DFT results

1. TiN(100) slab, initially bare, with S surface coverage of 16.8 atoms per square nanometre, 0.71 nm² cell: r²SCAN+rVV10 (remark: a rebuilt layer, which a real surface needn't reach; from a provisional projection; the slab may be too thin) average ICOHP per intact N–Ti backbond prior to modification, for raised surface N coordinated to 1 added S -3.39 eV, ICOHP on the modified surface averaged over the intact backbonds to Ti neighbors of a raised surface N bearing 1 added S -3.82 eV